Calculations on Ta2TiMo3 in P4/mmm with PET-OMat-S (machine-learned potential) (remark: without LO-TO splitting) yield a highest optical phonon frequency at Γ of 255 cm-1.
Calculations on orthorhombic K2SnBrI3 in #71 with DFT (PBEsol) yield a mean atomic volume of 44.0 Å³ per atom.
Calculations on SnFe3Ge2 in P6/mmm (-1.5% uniaxial strain along [11-20], other dimensions held) with BEEF-vdW yield a density of electronic states g(E) within roughly 0.2 eV on either side of the Fermi level of 0.921 states/eV per atom, a spin polarisation of the electronic states near the Fermi level of -20.85 % and a largest on-site spin moment of 1.715 μB.
Calculations on trigonal ScTlGeF6 in #149 with DFT (r2SCAN) yield a mass density of 4.330 g/cm3, a mean nearest-neighbor separation of 2.139 Å, an a of 5.811 Å, a cell parameter along the c axis of 5.717 Å and an average distance from the F site to its 2 nearest neighbors of 2.136 Å.
With MACE-MPA-0 (machine-learned potential), we obtain for tetragonal SrGaN in #129 a mean atomic volume of 19.3 Å³ per atom.
With DFT (PBEsol), we obtain for monoclinic Ti3WAl4 in #5 an incompressibility of 138 GPa.
With optPBE-vdW, we obtain for CaSn2 in P-3m1 an enthalpy of formation of -0.46 eV per atom.
Calculations on monoclinic Fr6H2BrCl3 in #8 with HISS yield a calculated energy band gap of 3.97 eV.
Calculations on Ti3Au in P4/mmm with BEEF-vdW (remark: without LO-TO splitting) yield a highest optical phonon frequency at Γ of 278 cm-1.
Calculations on orthorhombic Zr2PtRuSi2 in #31 with DFT (r2SCAN) yield an enthalpy of formation of -1.12 eV per atom.
With AM05, we obtain for tetragonal CdMgSSe in #115 a mean atomic volume of 26.1 Å³ per atom.
With r2SCAN+D3(BJ)-ATM, we obtain for BeO2 in Pa-3 (+2% biaxial strain in the (001) plane) a calculated energy band gap of 4.77 eV.